Computed values

Task: estimate the RPBE result for the (0001) surface plane of ordered In0.25Al0.75 (P63/mmc) (12.8 Å slab) (remark: doubtful: it includes the strain energy of another functional's geometry).
Answer: surface energy per unit area 0.45 J m⁻²

Q: What does DFT-PBE give for a (100) film of YMnAl (about 10 Å thick (on the ordered crystal's own axes), with Ga for the outermost Al)?
A: The electronic density of states near the Fermi level (within about 0.2 eV) is 1.002 states/eV per atom, the degree of spin polarisation around EF is -18.43 % and the largest on-site spin moment is 2.873 μB.